Calculated properties

PBE+D3(BJ) run on BiSbSeTe2 in R3m, sheet, 1 layer (remark: doubtful) finished: valence band maximum below the vacuum level = 5.1 eV
rev-vdW-DF2 run on WSeTe in P6_3mc, hexagonal, 2D form, layer count 1 (remark: doubtful) finished: valence band maximum below the vacuum level = 5.5 eV
HSE06@PBE run on InSb, (110) slab, thickness of about 12 Å, with substitution of the outermost Sb by P finished: valence band maximum below the vacuum level = 5.0 eV
DFT-PBEsol run on (11-20)-oriented SrCaO2 surface in P-6m2, hexagonal, 8.5-Å-thick slab finished: valence band maximum below the vacuum level = 2.4 eV